Calculated properties

[GGA-PBEsol] iron nickel germanide (FeNi2Ge3) (Pnma, orthorhombic), (121) surface: surface energy = 1.74 J/m²
[r²SCAN] intermetallic Mn5Co2Al (P4/nmm, tetragonal), (114) surface: surface energy = 2.14 J/m²
[r2SCAN+rVV10] B4 Cl1 I1 O8 Pr2 (P-1, triclinic), (001) surface: surface energy = 0.17 J/m²
[r²SCAN] MnGa (I41/amd), (213) surface: surface energy = 1.37 J/m²